Simulation summary

crystal  method  result
hexagonal Tb(0001)/hexagonal GaN(0001)A stack  r2SCAN+rVV10  shortest interatomic distance across the interface 2.13 Å; interface dipole (ID) -2.28 eV
fcc Al(100)/cubic Lu2O3(110) stack  r2SCAN+rVV10  shortest interatomic distance across the interface 1.86 Å; interface dipole (ID) 2.96 eV
P4/mmm TiAl(110) on F-43m CdS(110)  r2SCAN+rVV10  shortest interatomic distance across the interface 2.44 Å; interface dipole (ID) -0.265 eV
fcc Cu(100)/monoclinic La2Si2O7(001) stack  r2SCAN+rVV10  shortest interatomic distance across the interface 2.00 Å; interface dipole (ID) 0.874 eV
cubic ZrRu(100)/cubic CaS(100) stack  r2SCAN+rVV10  shortest interatomic distance across the interface 2.42 Å; interface dipole (ID) 1.32 eV
P-3m1 PdTe2(0001) on P63/mmc BaAgSb(0001)  r2SCAN+rVV10  shortest interatomic distance across the interface 3.29 Å; interface dipole (ID) 3.29 eV
B2 HoMg(110)/orthorhombic AlGaN2(100) [wurtzite (11-20)] stack, coincidence cell 2  r2SCAN+rVV10  shortest interatomic distance across the interface 2.22 Å; interface dipole (ID) -0.693 eV
fcc Au(110)/tetragonal Ag4SiO4(111) stack  r2SCAN+rVV10  shortest interatomic distance across the interface 2.33 Å; interface dipole (ID) -0.653 eV
cubic VH2(110)/tetragonal AgYTe2(100) stack  r2SCAN+rVV10  shortest interatomic distance across the interface 2.20 Å; interface dipole (ID) -1.50 eV
fcc Al(111)/cubic Ba2MgWO6(111) stack, coincidence cell 2  r2SCAN+rVV10  shortest interatomic distance across the interface 1.86 Å; interface dipole (ID) 3.16 eV
orthorhombic NiSi(001)/orthorhombic Ca2Ga2O5(110) stack  r2SCAN+rVV10  shortest interatomic distance across the interface 1.66 Å; interface dipole (ID) 1.15 eV
tetragonal BaTiO3(100)/cubic ScNiSb(100) stack  r2SCAN+rVV10  shortest interatomic distance across the interface 1.99 Å
trigonal Sb2Te(0001)/cubic MgSe(100) stack  r2SCAN+rVV10  shortest interatomic distance across the interface 3.16 Å; interface dipole (ID) 0.0980 eV
cubic ZrN(100)/tetragonal Ga2AsP(100) [zincblende (110)] stack  r2SCAN+rVV10  shortest interatomic distance across the interface 2.67 Å; interface dipole (ID) -2.61 eV
α-Ga(111)/rhombohedral LaCuO2(11-20) stack  r2SCAN+rVV10  shortest interatomic distance across the interface 1.98 Å; interface dipole (ID) 2.14 eV
fcc Cu(111)/CaFe2O4-type SrIn2O4(100) stack  r2SCAN+rVV10  shortest interatomic distance across the interface 1.93 Å; interface dipole (ID) 0.316 eV
fcc Co(100)/orthorhombic Cs2P3(001) stack  r2SCAN+rVV10  shortest interatomic distance across the interface 3.27 Å; interface dipole (ID) 3.05 eV
tetragonal TiAl(001)/monoclinic Ga4GeO8(001) stack, coincidence cell 2  r2SCAN+rVV10  shortest interatomic distance across the interface 1.96 Å; interface dipole (ID) -0.667 eV
Fm-3m Co2FeGa(100) on P63mc BeO(10-10)  r2SCAN+rVV10  shortest interatomic distance across the interface 2.04 Å; interface dipole (ID) 0.496 eV
hexagonal Zr(0001)/c-BN(110) stack  r2SCAN+rVV10  shortest interatomic distance across the interface 2.16 Å; interface dipole (ID) -0.859 eV
P63/mmc Nd(0001) on P-3m1 SrMg2Bi2(0001)  r2SCAN+rVV10  shortest interatomic distance across the interface 3.12 Å; interface dipole (ID) 0.192 eV
P63/mmc MnAs(10-10) on Pn-3m Ag2O(110)  r2SCAN+rVV10  shortest interatomic distance across the interface 1.81 Å; interface dipole (ID) 0.305 eV
P4/mmm NbIr(110) on Imma Zn2SnO4(001) [spinel (100)]  r2SCAN+rVV10  shortest interatomic distance across the interface 1.86 Å
tetragonal Ir3Si(101)/trigonal SiO2(10-10) stack  r2SCAN+rVV10  shortest interatomic distance across the interface 1.74 Å
rhombohedral Y2C(0001)/hexagonal AlN(0001)A stack  r2SCAN+rVV10  shortest interatomic distance across the interface 2.25 Å; interface dipole (ID) -1.06 eV
tetragonal MoSi2(001)/rhombohedral NaHF2(01-12) stack  r2SCAN+rVV10  shortest interatomic distance across the interface 1.77 Å; interface dipole (ID) 1.54 eV
fcc Cu(100)/anti-PbCl2-type Cs2S(100) stack  r2SCAN+rVV10  shortest interatomic distance across the interface 3.27 Å; interface dipole (ID) 2.10 eV
Fm-3m HoAs(100) on I41/amd NbBO4(110)  r2SCAN+rVV10  shortest interatomic distance across the interface 2.16 Å; interface dipole (ID) -1.29 eV
TiSi2(001) (Cmcm)/tetragonal CdSiAs2(110) stack  r2SCAN+rVV10  shortest interatomic distance across the interface 2.30 Å; interface dipole (ID) 0.0771 eV
Pm-3m VIr3(111) on R-3m Sr3P2O8(0001)  r2SCAN+rVV10  shortest interatomic distance across the interface 2.24 Å; interface dipole (ID) 3.96 eV
bcc V(100)/tetragonal Sr4P2O(001) stack  r2SCAN+rVV10  shortest interatomic distance across the interface 2.51 Å; interface dipole (ID) 1.99 eV
fcc Au(110)/cubic CdTe(110) stack, coincidence cell 2  r2SCAN+rVV10  shortest interatomic distance across the interface 2.69 Å; interface dipole (ID) 0.530 eV